First-principles data

crystal  symmetry  case  method  average S–Zr bond length over 2 bonds to the defect S [Å]
ZrHfO4  Pc  S at the O position (S_O), polar orthorhombic phase, Hf and Zr in alternate (001) planes, charge -1, at a 3-fold site of O, C1 symmetry  RPBE at r²SCAN's lattice  2.388